First-principles data

An O atom (bonded to 1 In, 1 Ga and 2 Zn; 3.82 Å from the defect) at interstitial H (charge -1; as a hydroxyl; nearest metals Ga at 2.5 Å, In at 2.7 Å, In at 2.9 Å, In at 2.9 Å and In at 3.0 Å) in non-crystalline In–Ga–Zn oxide with [In]:[Ga]:[Zn] = 3:2:1 was studied in HSE06 on r²SCAN geometries (remark: such values missed their lab check; a learned potential made the glass; it may ionize in a larger cell; metals trap two of the electrons, and in HSE06 such forms are almost never as stable as charge +1; includes a lasting rearrangement of the glass), where its quadrupole coupling C_Q of ¹⁷O equals -2.30 MHz.
Al(N(CH3)2)F2 adsorbate on Ni2Al3(10-11) with Al termination was studied in detailed balance with unit sticking on RPBE//rev-vdW-DF2 (remark: the same calculation in rev-vdW-DF2 missed its lab check on binding energies), where its log10 of the desorption rate constant in s⁻¹ (200 °C) equals -1.6, its log10 of the desorption rate constant in s⁻¹ (300 °C) equals 1.9 and its log10 of the desorption rate constant in s⁻¹ (400 °C) equals 4.3.
the protonolysis reaction SiH(CH3)3(g) + PH3(g) → CH3SiH(CH3)PH2(g) + CH4(g) was studied in PW6B95-D3(BJ)//ωB97X-D3(BJ) (remark: the same calculation in ωB97M-V missed its lab check on activation energies), where its activation enthalpy at 298 K (from separated reactants, singlet path) equals 268.5 kJ/mol.
Within HSE06, oxygen-site arsenic (As_{O}) in wurtzite ZnO (No. 186) (net spin 1 μB at charge +4 and 0 μB at charge +3) (remark: it has rearranged away from the named sites; one charge is never the lowest (negative U); the same atoms are lower as another defect; an unsure charge correction) is found to have a transition level above valence band (+4/+3) of 0.45 eV and a transition level below conduction band (+4/+3) of 2.09 eV.
Within r²SCAN + T-matrix, P on In's site in wurtzite InN (P63mc) (charge +2) (remark: not checked against measurements; the defect's scattering is probably a little low; a charged defect's resonance can depend on the cell's size) is found to have a lowest resonant phonon-scattering frequency (sharp or broad, from the scattering phase shifts) of 4.7 THz.
An O atom (bonded to 3 In and 1 Ga at 1.93 to 2.33 Å) in amorphous In-Ga-O with In:Ga = 1:2 (defect-free, quenched sample 7) was studied in r²SCAN (remark: such values missed their lab check; a learned potential made the glass), where its quadrupole coupling C_Q of ¹⁷O equals 2.20 MHz and its field-gradient asymmetry η equals 0.14.
Within ωB97M-V//r²SCAN+rVV10, Mo(CO)6 adsorbed on chlorinated monoclinic HfO2(-111), with 2.3 terminal Cl and 6.9 bridging Cl per nm² (coverage 0.76 per nm², intact) (remark: not checked against measurements) is found to have an adsorption energy (negative if bound) of -0.54 eV.
Mn substituting for Sc at the coincidence interface of Al3Sc(111) with Ta-terminated WC-type TaN(0001) (substituting for Sc 3.6 Å from the interface plane, one solute atom per 0.87 nm², matched at 1:4 surface cells, rotated by 0°, TaN strained by -1.6% and -1.6%) was studied in r²SCAN (remark: not checked against measurements; an idealized interface, with no sites tried inside the TaN), where its segregation energy from a substitutional site in bulk Al3Sc (negative if bound) equals 0.01 eV.
Within HSE06 (relaxed in HSE06), H_i in a-In-Ga-Mg-O (In:Ga:Mg = 1:1:1) (154-atom sample no. 2, Fermi level at the conduction band minimum, against ½H2) (remark: a learned potential made the glass; not checked against measurements) is found to have a formation energy at the most stable site (charge +1) of -0.45 eV and a formation energy at the most stable site (charge -1, counting only the hydride at -1) of 0.47 eV.
Within PBEsol ΔSCF on r²SCAN geometries, a Ti atom (bonded to 2 C at 2.08 to 2.09 Å, 1 O at 2.08 Å and 2 Al at 2.86 to 2.91 Å; bonded to the added O; 2.1 Å into the electrode from the electrode's other outer plane) at interstitial O (4.0 Å into the electrode from the electrode's outer plane) in a stack of amorphous HfO2 capacitor with Ti3AlC(001) electrodes (remark: atoms' shifts narrowly missed their lab check; one small model of the interface; the stack's own moments are left out) is found to have a core-level Ti 2p binding-energy shift (relative to the same atom without the defect) of 0.21 eV, an initial-state part of the Ti 2p shift (relative to the same atom without the defect) of 0.18 eV and a final-state (screening) part of the Ti 2p shift (relative to the same atom without the defect) of 0.03 eV.
Within PBEsol, diffusion of the pair of substitutional Si and a vacancy on Al sites along the Σ5 (210)[001] symmetric tilt grain boundary in L12 Al3Sc (remark: not checked against measurements) is found to have a segregation energy from the same defect in bulk Al3Sc (negative if bound) of -1.34 eV.
a N vacancy at the 180° domain wall on (11-20) in wurtzite GaN (the armchair inversion boundary, charge +1, one defect per 114 Å² of wall, wall moving held flat) was studied in r²SCAN on r²SCAN+rVV10 geometries (remark: not checked against measurements), where its barrier for the same area of wall without the defect equals 2.256 eV.
Within LAK on r²SCAN geometries, an O atom (neighbours Zn at 1.90 Å (which has 3 O), Zn at 1.95 Å (4 O), Zn at 1.98 Å (4 O), Zn at 2.04 Å (4 O); 2.84 Å from the defect) at interstitial H (charge -1; as H on metal; nearest metals Zn at 1.6 Å, Zn at 1.7 Å, Zn at 2.8 Å, Zn at 2.8 Å and Ga at 2.9 Å) in non-crystalline In–Ga–Zn oxide with [In]:[Ga]:[Zn] = 1:3:6 (remark: such values missed their lab check; a learned potential made the glass; usually not the lowest form at this charge; includes a lasting rearrangement of the glass; the sign means little, as η is near 1) is found to have a quadrupole coupling C_Q of ¹⁷O of -1.18 MHz and a field-gradient asymmetry η of 0.94.
Within r²SCAN+rVV10, the reaction As(CH3)3(g) → As(CH3)2* + CH3* (dissociative adsorption; As(CH3)2 goes to the P atom and CH3 to the Ga atom) at two bonded surface atoms (bare Ga and bare P) on bare (110) face of GaP (1.25 nm² cell) (remark: not checked against measurements) is found to have an adsorption energy before reaction (negative if bound) of -1.28 eV and a reaction energy (from the separated reactants to the product) of -1.26 eV.
Within transition-state theory on PBEsol with r²SCAN+rVV10's prefactor, a single W adatom on the Mo(110) surface whose outermost layer is one-quarter Zn (remark: not checked against measurements; the added element's arrangement is assumed) is found to have a rate per path of hopping in the easiest direction (25 °C) of 6.1e-17 s⁻¹, a rate per path of hopping in the easiest direction (100 °C) of 3.3e-11 s⁻¹, a rate per path of hopping in the easiest direction (250 °C) of 0.00011 s⁻¹ and a rate per path of hopping in the easiest direction (400 °C) of 0.47 s⁻¹.
the aqueous cleavage of the Si-O bond of Si(OH)3-OSi(NH2)3 (a cluster model of silicon oxynitride) by HF with H3O⁺ (3 further explicit waters, etchant at 1 mol/L, its parts already together, associative path) was studied in ωB97M-V/C-PCM//B3LYP-D4 (remark: this method missed its lab check), where its Gibbs energy barrier at 25 °C (largest rise from the reactants or any minimum reached first) equals 33.2 kJ/mol and its log10 of the Eyring rate per bond in s⁻¹ (25 °C, 1 mol/L of preassociated etchant) equals 7.0.